When orthorhombic Sr2NiRu3Ge4 (C222) is calculated with r2SCAN (remark: doubtful: the cell and its end members may not have kept one structure), the energy of mixing from SrRu2Ge2 and SrNi2Ge2 in the I4/mmm structure is -8.974 meV/atom.